Calculated properties

Co8MnAl3Ga4 (Pm-3m) | HSE06 hybrid DFT | electronic density of states near the Fermi level (within about 0.4 eV) 0.390 states/eV per atom | spin polarization around the Fermi energy -27.88 % | maximum spin magnetic moment on a single atom 3.681 μB
CsCl-type CoSi (Pm-3m), W substituting for Co, 12.5% W | r2SCAN+SOC | electronic density of states near the Fermi level (within about 0.4 eV) 0.312 states/eV per atom | total magnetic moment per cell 5.076 μB | maximum spin magnetic moment on a single atom 0.967 μB | maximum magnitude of the site-projected orbital moment 0.022 μB
rhombohedral Zr3TaS8 (R-3m), Bi replacing Ta, 1 in 4 | optB88-vdW | electronic density of states near the Fermi level (within about 0.4 eV) 0.265 states/eV per atom
tetragonal Nb2CrMn (P4/mmm), neutral Cr monovacancy, 32-atom cell | DFT-LDA | electronic density of states near the Fermi level (within about 0.4 eV) 0.836 states/eV per atom
trigonal TaSn2Pt2Se10 (P-3m1), neutral Sn-on-Pt antisite, 45-atom cell | r2SCAN+D3(BJ) | electronic density of states near the Fermi level (within about 0.4 eV) 0.185 states/eV per atom
Mg14NiSn (P-6m2) | HISS | electronic density of states near the Fermi level (within about 0.4 eV) 0.293 states/eV per atom
hexagonal Nb4NiInC2 (P-6m2), neutral Nb self-interstitial, 32-atom cell | OFR2 | electronic density of states near the Fermi level (within about 0.4 eV) 0.540 states/eV per atom
rhombohedral Ca2Rh3As (R-3m), Au replacing Rh, 1 in 12 | SOGGA | electronic density of states near the Fermi level (within about 0.4 eV) 0.518 states/eV per atom
HfTiAsP (P-6m2) | SG4 | electronic density of states near the Fermi level (within about 0.4 eV) 0.340 states/eV per atom
CoMg4 (Pm-3m) | rVV10 | electronic density of states near the Fermi level (within about 0.4 eV) 0.608 states/eV per atom | arithmetic mean of the Voigt and Reuss shear moduli 12.19 GPa | E_Hill 33.24 GPa | elastic stiffness constant C11 101.2 GPa | elastic stiffness constant C12 10.06 GPa | elastic stiffness constant C44 2.80 GPa
tetragonal U4Te3O4 (I4/mmm) | r2SCAN meta-GGA (remark: doubtful: it relaxed to a cell whose proportions differ from the given one's by over 8%) | electronic density of states near the Fermi level (within about 0.4 eV) 0.834 states/eV per atom | spin polarization around the Fermi energy 99.86 % | maximum spin magnetic moment on a single atom 2.439 μB
VRh3 (Pm-3m), Au substituting for Rh, 1 in 24 | DFT (PBEsol) | electronic density of states near the Fermi level (within about 0.4 eV) 0.786 states/eV per atom
cubic MgZr3N (Pm-3m), neutral Mg-on-Zr antisite, 35-atom cell | r2SCAN+rVV10+SOC | electronic density of states near the Fermi level (within about 0.4 eV) 0.518 states/eV per atom
hexagonal VS (P-6m2), Ti replacing vanadium, 1 in 18 | DFT-LDA | electronic density of states near the Fermi level (within about 0.4 eV) 0.719 states/eV per atom
CeRu2Ge2 (I4/mmm), neutral Ge-on-Ru antisite, 25-atom cell | BEEF-vdW | electronic density of states near the Fermi level (within about 0.4 eV) 1.408 states/eV per atom | spin polarization around the Fermi energy 29.47 % | total magnetic moment per cell 3.229 μB | maximum spin magnetic moment on a single atom 0.719 μB
monoclinic Hf5AlSn2 (C2/c), neutral Hf monovacancy (6-fold site), 32-atom cell | HSE06 hybrid DFT | electronic density of states near the Fermi level (within about 0.4 eV) 0.665 states/eV per atom
W (Pm-3n), Sn substituting for W (14-fold site), 1 in 32 | DFT (PBEsol) | electronic density of states near the Fermi level (within about 0.4 eV) 0.481 states/eV per atom
hexagonal Nb7C3N4 (P-6m2), B replacing C (site 2 of 2), 11.1% B | WC | electronic density of states near the Fermi level (within about 0.4 eV) 0.508 states/eV per atom
cubic Ba2TmNbO6 (Fm-3m), Cs replacing Ba, 1 in 8 | DFT (PBEsol) | electronic density of states near the Fermi level (within about 0.4 eV) 0.622 states/eV per atom | spin polarization around the Fermi energy -97.71 % | total magnetic moment per cell 9 μB | maximum spin magnetic moment on a single atom 1.918 μB
rhombohedral Sr3MgY3S8 (R-3m), neutral Y monovacancy, 30-atom cell | HSE12s | electronic density of states near the Fermi level (within about 0.4 eV) 0.200 states/eV per atom
Ni3In (Pm-3m), Sn substituting for In, 1 in 8 | r2SCAN meta-GGA | electronic density of states near the Fermi level (within about 0.4 eV) 0.758 states/eV per atom | spin polarization around the Fermi energy -47.47 % | total magnetic moment per cell 6.329 μB | maximum spin magnetic moment on a single atom 0.319 μB
Pd4AuZn5 (P4/mmm), neutral Zn vacancy (site 2 of 3), 40-atom cell | r2SCAN meta-GGA | electronic density of states near the Fermi level (within about 0.4 eV) 0.247 states/eV per atom
RuIr3 (P63/mmc), Co substituting for Ir, 1 in 18 | DFT (PBEsol) | electronic density of states near the Fermi level (within about 0.4 eV) 1.097 states/eV per atom | spin polarization around the Fermi energy 0.91 % | total magnetic moment per cell 1.929 μB | maximum spin magnetic moment on a single atom 1.385 μB
Co3Ni4Cu (P2/m), neutral C interstitial, 32-atom cell | HSE06 hybrid DFT | electronic density of states near the Fermi level (within about 0.4 eV) 0.241 states/eV per atom | spin polarization around the Fermi energy -23.33 % | total magnetic moment per cell 34.54 μB | maximum spin magnetic moment on a single atom 2.107 μB